We ran PBEsol on Nb3AsSe3 (space group P63/m) and found that its average DOS within approximately ±0.4 eV of the Fermi level is 0.430 states/eV per atom. We ran PBEsol on a neutral vacancy on the oxygen sublattice (2-fold site) in SrTa2Nb2O6 (space group P4/mmm) (supercell size: 33 atoms) and found that its average DOS within approximately ±0.4 eV of the Fermi level is 0.315 states/eV per atom. When a neutral La interstitial in La2AgAl7 (space group P-4m2) (30-atom cell) is calculated with r²SCAN+D3(BJ)-ATM+SOC, the average DOS within approximately ±0.4 eV of the Fermi level is 0.407 states/eV per atom. When Tb3Y2Ru2O12 (space group C2/m) is calculated with HLE17 (remark: doubtful), the average DOS within approximately ±0.4 eV of the Fermi level is 0.442 states/eV per atom. We ran r2SCAN on Ag5Cu3 (space group P4mm) and found that its average DOS within approximately ±0.4 eV of the Fermi level is 0.273 states/eV per atom. When CaPtCuGa2 (space group I-4m2) is calculated with r2SCAN, the average DOS within approximately ±0.4 eV of the Fermi level is 0.441 states/eV per atom. When a titanium-on-yttrium substitution (next to 3 Ca, 12 Mg and 1 Y) in CaMg8Y3 (space group P3m1) (1 out of 9) is calculated with r²SCAN+D3(BJ)-ATM, the average DOS within approximately ±0.4 eV of the Fermi level is 0.860 states/eV per atom, the spin polarization ratio near the Fermi energy is 2.23 % and the largest on-site spin moment is 2.141 Bohr magnetons. We ran optB88-vdW on 6R-TaS2 (space group R3m) and found that its average DOS within approximately ±0.4 eV of the Fermi level is 0.529 states/eV per atom.